crystal  case  method  remark  absolute IR intensity A per cell (E-field perpendicular to the surface) [km/mol]
hydroxylated α-cristobalite SiO2(101) (single silanols, 4.9 OH/nm²)  band of the O-H stretch of weakly hydrogen-bonded OH bonded to Si (the higher in wavenumber of 2 such; 2 modes per cell) at the reacting site before the step O-SiMe3* + Si2Cl6 → O-Si(SiCl3)Cl2* + SiMe3Cl (earlier: SiMe3(NMe2) binds at O-H and loses NMe2 as HNMe2; SiCl3 = trichlorosilyl), 1.6 nm² supercell  r2SCAN+rVV10  not checked against measurements  1.6